DFT results

isolated slab with 8 metal-atom layers built from bulk ferroelectric Pca21 HfO2 in the (110) orientation, polar axis c, with 1 × (O replaced by 2 Cl) on each face per 36 Å² cell by r²SCAN+rVV10 (remark: not checked against measurements; the k-mesh can miss a band edge) => mean ionization potential (IP) of the top and bottom surfaces 8.35 eV, electron affinity referenced to the mean vacuum level of the two surfaces 3.98 eV, calculated VBM–CBM gap (counting any surface states) 4.37 eV